Compound; Space group; Theory; Shear modulus [GPa]; Young's modulus [GPa]
Ge₃₂NbSc₁₅; Cm; r2SCAN; 64; 155
Rh5Si3; Pbam; PBEsol; 87; 231